First-principles data

| Formula | Space group | Theory | Result |
|---|---|---|---|
| Hf2Ta5Fe6 | R-3m | r2SCAN | mean Bader charge (Hf) 1.20 e; mean Bader charge (Ta) 0.32 e; mean Bader charge (Fe) -0.66 e |
| MnHfCl6 | R-3 | r2SCAN+U+rVV10 | mean spins with what they induce (Mn) 5 μB |
| Sr2FePdO6 | R-3 | r2SCAN+U | mean Bader basin volume (Sr) 15.4 Å³; mean Bader basin volume (Fe) 7.0 Å³; mean Bader basin volume (Pd) 10.3 Å³; mean Bader basin volume (O) 12.1 Å³ |
| Sr2Au4GaAl3 | P-4m2 | r2SCAN | mean Bader charge (Sr) 1.42 e; mean Bader charge (Au) -1.94 e; mean Bader charge (Ga) 0.28 e; mean Bader charge (Al) 1.55 e |